First-principles data

Q: What does r2SCAN+rVV10 shifted to the HSE06 gap give for RbThSe2F (P21/m, no. 11)?
A: The refractive index in the long-wavelength limit is 2.11, the optical dielectric constant is 4.44, the refractive index at a wavelength of 589 nm is 2.22, the birefringence Δn at long wavelengths is 0.301, the birefringence at a wavelength of 589 nm is 0.376 and the Abbe number is 13.

Task: estimate the r2SCAN shifted to the HSE06 gap result for Na2Al2SiS6 (Cc).
Answer: refractive index in the long-wavelength limit 2.01, optical dielectric constant 4.02, refractive index at a wavelength of 589 nm 2.06, birefringence Δn at long wavelengths 0.030, birefringence at a wavelength of 589 nm 0.035 and Abbe number 26

Task: estimate the r2SCAN shifted to the HSE06 gap result for FrRbSO4 (P3m1, no. 156).
Answer: refractive index in the long-wavelength limit 1.59, optical dielectric constant 2.52, refractive index at a wavelength of 589 nm 1.60, birefringence Δn at long wavelengths 0.004, birefringence at a wavelength of 589 nm 0.004 and Abbe number 75

Task: estimate the r2SCAN+rVV10 shifted to the HSE06 gap result for Na2OsBr6 (P21/c, no. 14).
Answer: refractive index in the long-wavelength limit 2.25, optical dielectric constant 5.06, refractive index at a wavelength of 589 nm 2.21, birefringence Δn at long wavelengths 0.042, birefringence at a wavelength of 589 nm 0.399 and direct absorption onset at α = 1 μm⁻¹ 1.55 eV

Task: estimate the r2SCAN shifted to the HSE06 gap result for Ba(N3)Br (P21/m, no. 11).
Answer: refractive index in the long-wavelength limit 1.89, optical dielectric constant 3.58, refractive index at a wavelength of 589 nm 1.94, birefringence Δn at long wavelengths 0.523, birefringence at a wavelength of 589 nm 0.578 and Abbe number 28

Task: estimate the r2SCAN+rVV10 shifted to the HSE06 gap result for C15H18ClNO (P21, no. 4).
Answer: refractive index in the long-wavelength limit 1.71, optical dielectric constant 2.93, refractive index at a wavelength of 589 nm 1.74, birefringence Δn at long wavelengths 0.158, birefringence at a wavelength of 589 nm 0.175 and Abbe number 33

Task: estimate the r2SCAN shifted to the HSE06 gap result for Tl2NpF6 (Cmcm, no. 63).
Answer: refractive index in the long-wavelength limit 1.74, optical dielectric constant 3.02, refractive index at a wavelength of 589 nm 1.76, birefringence Δn at long wavelengths 0.017, birefringence at a wavelength of 589 nm 0.019 and Abbe number 46

Task: estimate the r2SCAN+rVV10 shifted to the HSE06 gap result for K5AgBi2 (R-3m, no. 166).
Answer: refractive index in the long-wavelength limit 2.77, optical dielectric constant 7.67, refractive index at a wavelength of 589 nm 3.60, birefringence Δn at long wavelengths 0.602, birefringence at a wavelength of 589 nm 2.038 and direct absorption onset at α = 1 μm⁻¹ 1.24 eV